Computed values

[v2-sregTM] LaY4Se5 [R-3m], neutral N interstitial, 30-atom cell: density of states within about 0.4 eV of the Fermi level = 0.442 states/eV per atom
[HSE06 hybrid DFT] Au8Ag3In2 [Cmmm], (110) surface, 14.0 Å film (remark: doubtful: it includes the strain energy of another functional's geometry): surface energy = 0.73 J/m²
[DFT (PBEsol)] monoclinic Hf3O12Pb4Ti [Pm], Sn at the Pb position (site 3 of 3), site fraction 1/8: substitution energy = 0.09 eV
[DFT (PBEsol)] tetragonal CoSi2TaZr [I-4m2]: density of states within about 0.4 eV of the Fermi level = 0.789 states/eV per atom, spin polarisation near the Fermi level = 0.40 %, largest spin moment on one atom = 1.067 μB